Calculated properties

According to DFT-r2SCAN, Ni at the Σ9 (114)[1-10] symmetric tilt grain boundary in fcc Cu (substituting for Cu 0.6 Å from the boundary plane, one solute atom per 1.08 nm²) (remark: this method missed its lab check) has an E_seg relative to a substitutional site in bulk Cu (negative if bound) of 0.03 eV.